Simulation summary

When TiIr4Ge3 (I4/mmm) is calculated with rev-vdW-DF2, the volume per atom is 15 A^3/atom.